Computed values

Formula	Space group	Case	Functional	Remark	Result
cubic cobalt	#225	(7 -1 1) face, miscut from (100), without reconstruction	LDA on rescaled PBEsol geometries	not checked against measurements	surface energy 3.3 J/m2
Sn-doped α-Ga2O3 (R-3c) with 3.12% of the Ga sites substituted (1.3×10²¹ cm⁻³)	-	periodic neutral impurities, r2SCAN lattice of the undoped host, spin-orbit coupling neglected	TASK on r²SCAN geometries	not checked against measurements	Fermi level above the conduction band edge 1.154 eV
MFM capacitor at 0 V (ferroelectric: Pca21 Hf0.5Zr0.5O2 (111), both electrodes: Rh (111))	-	6 cation planes thick, ordered alloy, fcc Rh strained to fit the film, abrupt single-domain model, polarization counted from cubic fluorite, with 1/2 O removed for each outermost cation at its top interface, polarized toward the top interface, planes counted from the interface that the polarization points away from	r²SCAN+rVV10	not checked against measurements	mean cation Bader charge in cation plane 1 2.59 e; mean cation Bader charge in cation plane 2 2.67 e; mean cation Bader charge in cation plane 3 2.67 e; mean cation Bader charge in cation plane 4 2.67 e; mean cation Bader charge in cation plane 5 2.67 e; mean cation Bader charge in cation plane 6 2.36 e
trigonal Ni2Al3	#164	gallium diffusing by the vacancy mechanism, on the Al sublattice, in a pair with one Al vacancy	RPBE on r²SCAN geometries	not checked against measurements	solute-vacancy binding energy (positive if they attract) 0.08 eV
the reaction CF2C(OH)CHC(CF3)OH* → CF3C(O)CHC(CF2)OH* + H* on Al/Cu-terminated η2-CuAl(001) (axes b < c < a)	-	-	harmonic transition-state theory on RPBE//rev-vdW-DF2	-	log10 of the forward rate constant in s⁻¹ (200 °C) 6.0; log10 of the forward rate constant in s⁻¹ (300 °C) 7.3; log10 of the forward rate constant in s⁻¹ (400 °C) 8.2; log10 of the backward rate constant in s⁻¹ (300 °C, per site at unit coverages) 0.5; log10 of the reaction probability per collision from the gas (300 °C) -5.6
the reaction Hf(N(CH3)2)4* → Hf(N(CH3)2)3* + N(CH3)2* on Si-terminated HfSi(210) (axes b < c < a)	-	-	rev-vdW-DF2	this method missed its lab check	activation barrier from the adsorbed reactant 0.44 eV; energy of the transition state relative to the gas-phase reactant -2.36 eV
gaseous Si(CH2Ph)(OMe)3	-	name: (benzyl)trimethoxysilane	binary-encounter-Bethe (BEB) theory on G0W0 levels//ωB97X-D3(BJ)	not checked against measurements	total electron-impact ionization cross section at 10 eV 0.399 Å²; total electron-impact ionization cross section at 12 eV 1.46 Å²; total electron-impact ionization cross section at 15 eV 4.66 Å²; total electron-impact ionization cross section at 20 eV 11.8 Å²; total electron-impact ionization cross section at 30 eV 22.6 Å²; total electron-impact ionization cross section at 50 eV 31.8 Å²
sapphire (alumina)	-	defect pair of a carbon substitutional on aluminum and a fluorine substitutional on oxygen (CAl–FO), charge +3, spin 1/2, about C1 symmetry, nucleus: Al with 5 O at 1.81 to 2.00 Å, 2.0 Å from the atom with the most spin	PBEsol on HSE06 geometries	the isotropic part lacks core polarization	isotropic ²⁷Al hyperfine coupling a -11.7 MHz; axial ²⁷Al hyperfine coupling b (A∥ = a + 2b) 0.61 MHz
monoclinic (P21/c) HfO2 with Ca on 6.25% of the cation sites and compensating vacancies on 3.12% of the O sites	-	clamped to the polar phase's (001) plane at -2% biaxial strain, in its own lowest orientation, one quasi-random Hf30Ca2O62 cell	HSE06 on r²SCAN+rVV10 geometries	not checked against measurements	highest filled level relative to the polar Pca21 film's (aligned at the anions) -0.01 eV; lowest empty level relative to the polar Pca21 film's (aligned at the anions) -0.08 eV
the reaction SiH3N(CH3)2* → SiH2N(CH3)2* + H* on Si-terminated NbSi2(10-12) precovered with 7.8 CH3 per nm²	-	1.53 nm² cell	harmonic transition-state theory on RPBE//rev-vdW-DF2	the surface itself rearranges; may include a further rebuilding of the surface; getting through the layer probably has a higher barrier; may be too fast, as any rise to the separated fragments isn't counted	log10 of the forward rate constant in s⁻¹ (200 °C) -2.8; log10 of the forward rate constant in s⁻¹ (300 °C) -0.4; log10 of the forward rate constant in s⁻¹ (400 °C) 1.2; log10 of the reaction probability per collision from the gas (300 °C, if the layer doesn't block it) -18.0
Si(001)-2×1 with adsorbed H on all spectator sites	-	band of the Ge-Si stretch of SiH3 bonded to Ge (mixed with the motion of the slab's own bonds; one mode per cell) at the reacting site after the step SiH3CH3(g) → SiH3* + CH3* (at the two atoms of one dimer (bare Si and bare Ge)), in-plane cell area of 2.4 nm²	PBEsol	not checked against measurements; the product may have lower forms; less sure, as it couples to atoms that were held	infrared intensity (per cell, field normal to the surface) 0.0 km/mol
α-quartz SiO2	P3221	C on O's site next to P on Si's site, net spin 2 μB at charge +1 and 1 μB at charge 0	HISS	such values missed their lab check	vertical emission energy if radiative (electron capture at charge +1) 3.52 eV; vertical photoionization energy (electron release from charge 0) 6.32 eV; vertical emission energy if radiative (hole capture at charge 0) 2.65 eV; vertical photoionization energy (hole release from charge +1) 5.45 eV
gaseous CoMe(CO)4	-	name: tetracarbonyl(methyl)cobalt	binary-encounter-Bethe (BEB) theory on Hartree-Fock orbitals with an ωB97M-V threshold	not checked against measurements; its ionization threshold is unsure	total electron-impact ionization cross section at 10 eV 0.243 Å²
Pca2₁ Hf0.5Zr0.5O2 with 3.12% Zn on cation sites, compensated by vacancies on 1.56% of O sites	-	uniform switching through the tetragonal structure, (001) film, ε_biax = 0%, one quasirandom Zr16Hf15ZnO63 cell	PBEsol	the same calculation in r2SCAN+rVV10 missed its lab check; real films switch at far lower fields	intrinsic coercive field from the path's steepest slope (forward) 10.5 MV/cm; intrinsic coercive field from the path's steepest slope (backward) 9.9 MV/cm
perovskite SrHfO3 with 1 Bi and 1 Na both substituting for Sr per 8 formula units	-	most stable configuration found, fully relaxed, P1 symmetry, pseudocubic a ≤ b ≤ c	PBEsol	not checked against measurements; functionals give different space groups; the cell is polar, so this may be a frozen ferroelectric's response; includes local shifts around the defects	ionic polarization from formal charges 6.9 μC/cm²
cubic boron arsenide	#216	compressive loading in the [111] direction, uniaxial stress state	r2SCAN	not checked against measurements	ideal compressive strength (first peak of the true stress) 93.4 GPa; engineering compressive strain at the peak stress 23.1 %; ratio of the ideal strength to the Young's modulus 0.273
I-covered TiN(100) at a coverage of 11.2 I atoms/nm², starting from the clean surface	-	reaction 1/2 I2(g) → I(surface), surface area of 0.71 nm² per cell	rev-vdW-DF2//r²SCAN+rVV10	not checked against measurements; a rebuilt layer, which a real surface needn't reach	mean reaction energy (from zero up to this coverage) -0.84 eV; mean reaction energy (from 8.4 per nm² up to this coverage) 0.23 eV
the aqueous equilibrium [Ge(C2H4NO2)(OH)5]²⁻ + C2H5NO2 ⇌ [Ge(C2H4NO2)2(OH)4]²⁻ + H2O	-	ligand, in any protonation state: glycinate	r²SCAN-D4/SMD//B3LYP-D4 with 12 explicit outer waters	not checked against measurements, and ωB97M-V/SMD's mean absolute error on binding constants is 2.5 log units	log10 of the equilibrium constant at 25 °C -3.8
a-In-Zn-O (cation ratio In:Zn = 2:1)	-	In atom (bonded to 6 O and 1 H; to 6 O without the defect; 2.01 Å from the defect) at interstitial H (charge -1; as H on metal; nearest metals Zn at 1.9 Å, In at 2.0 Å, Zn at 2.1 Å, Zn at 2.8 Å and In at 3.3 Å)	r2SCAN	such values missed their lab check, which had only other elements; a learned potential made the glass; usually not the lowest form at this charge; the sign means little, as η is near 1	quadrupole coupling C_Q of ¹¹⁵In 109 MHz; field-gradient asymmetry η 0.96
the transition state for diffusion of C into the stepped Ru(10-15) surface	-	1.0 C atoms/nm², between its most stable site on the surface and that up to 2.15 Å deep	rev-vdW-DF2	-	vibrational frequency of C in the fixed host (lower of two modes across the path) 478 cm⁻¹; vibrational frequency of C in the fixed host (higher of two modes across the path) 692 cm⁻¹
chlorine-modified monoclinic ZrO2(-111) (formerly bare, O substituted by 2 Cl, 5.3 per nm²)	-	recoil ejection of ZrCl3 from the surface, COM kick to ZrCl3 along the outward normal, 3 Zr-Cl bonds to slab, group's Zr at depth 1.59 Å from topmost atom, A_cell = 1.33 nm², T = 0 K	r2SCAN	not checked against measurements	frozen-atom removal energy (to take neutral ZrCl3 far away with every atom frozen) 6.03 eV
the reaction Mo(OH)Cl4* → MoCl4* + OH* on Mo/Si-terminated tetragonal MoSi2(110)	-	-	rev-vdW-DF2	this method missed its lab check	activation barrier from the adsorbed reactant 0.84 eV
O_i near the Al2O3/4H-SiC(0001) interface	-	0.4 Å inside the a-Al2O3 layer from interface 2, the (000-1) C face of 4H-SiC, (1 Al, 1 C) bonding in the +1 charge state, (1 Al, 1 C) in the 0 charge state	HSE06	one site in one model; shallow levels aren't counted	stable charge with the Fermi level at the VBM of 4H-SiC 1 e; stable charge with the Fermi level at the CBM of 4H-SiC 0.00 e
additional F atom in a-W2C	-	one amorphous cell, energetically most favourable site, W 2.01 Å, W 2.16 Å, C 2.45 Å nearby, zero-point energy excluded	PBEsol on rescaled r²SCAN geometries	not checked against measurements; a most stable site has a host atom moved to another place, and a lower one may have been missed; a learned potential made the glass	solution energy at the most stable site (per atom, from F2 gas) -1.79 eV
triclinic Ge4Se3S	#2	lithium substitutional on germanium (LiGe), ordered alloy, site 2i, nearest neighbors S ×1 and Se ×2, mean distance 2.53 Å, μ set to pure-element values	r²SCAN+rVV10 with HSE06 band edges	not checked against measurements	formation energy with Fermi level in mid gap -1.85 eV; most stable charge with Fermi level in mid gap -1 e
HfO2	Pca21	W on Hf's site, charge -2, spin 1, about C1 symmetry, nucleus: Hf with 8 O at 2.03 to 2.76 Å, 3.7 Å from the atom with the most spin	DD-PBE0 on HSE06 geometries	hardly checked against measurements for such a metal; this charge is never the stable one; the electron may be partly the host's own; the isotropic part lacks core polarization	isotropic ¹⁷⁷Hf hyperfine coupling a 7.76 MHz; axial ¹⁷⁷Hf hyperfine coupling b (A∥ = a + 2b) 0.25 MHz
zinc-blende ZnS	#216	nitrogen substitutional on sulfur (NS), total spin moment of 0 μB in the +1 charge state and 1 μB in the 0 charge state	HISS	it has rearranged away from the named sites; a lower electronic state was found; one vibration describes it poorly; such values missed their lab check	Huang Rhys factor (charge +1, from the geometry of charge 0) 27; effective phonon energy (charge +1, along the +1/0 configuration coordinate) 48 meV; Huang Rhys factor (charge 0, from the geometry of charge +1) 120; effective phonon energy (charge 0, along the +1/0 configuration coordinate) 31 meV
zinc blende BeO doped with 25% Mg on the cation sites	-	stress-free, Be36Mg12O48 SQS supercell, one configuration	LDA	not checked against measurements	energy relative to the wurtzite phase 49.0 meV per formula unit
Be-substituted ZnO in the layered hexagonal phase, kept flat, with Be at 25% cation-site occupancy	-	εxx = εyy = -3% referred to the wurtzite phase's (0001) plane, one SQS realization, Zn36Be12O48	r²SCAN+rVV10	-	volume per cation site 21.95 Å³; c/a ratio 1.885; mean in-plane stress (positive if tensile) -6.8 GPa
gaseous OsO2	-	name: osmium dioxide	G0W0@ωB97X-D3(BJ)//ωB97X-D3(BJ)	not checked against measurements	binding energy of occupied level 13 (counted from the highest, with levels of like energy grouped) 15.7 eV; binding energy of occupied level 14 (counted from the highest, with levels of like energy grouped) 16.3 eV; binding energy of occupied level 15 (counted from the highest, with levels of like energy grouped) 29.1 eV; binding energy of occupied level 16 (counted from the highest, with levels of like energy grouped) 30.3 eV
Co(tmeda)Cl2 adsorbed on Si-terminated CoSi2(111) precovered with 5.4 CH3 per nm²	-	1.49 nm² cell, tmeda: tetramethylethylenediamine	rev-vdW-DF2	the surface itself rearranges	shortest bond from adsorbate Co to surface Si 2.26 Å; shortest bond from adsorbate Co to surface Co 2.55 Å; shortest bond from adsorbate Cl to surface Si 2.20 Å; longest C-N bond length within the adsorbate 1.50 Å; C-C bond length within the adsorbate 1.53 Å; Co-N bond length within the adsorbate 2.11 Å
a-Ga-Zn-O (cation ratio Ga:Zn = 1:5)	-	O atom (neighbours Zn at 1.95 Å (which has 4 O), Zn at 1.96 Å (4 O), Zn at 2.00 Å (4 O), Ga at 2.11 Å (5 O)), sample 3, generated by quenching, no defect introduced, smeared by 1 eV, energy axis anchored to the peak position measured for ZnO	r²SCAN with a full core hole	such values missed their lab check; a learned potential made the glass	onset of the O K-edge absorption (where the cross-section reaches 0.25 Mb) 532.20 eV; centroid of the O K-edge absorption (over 528 to 548 eV) 538.66 eV; peak energy of the O K-edge absorption (1st of 2 peaks) 534.3 eV; peak energy of the O K-edge absorption (2nd of 2 peaks) 543.9 eV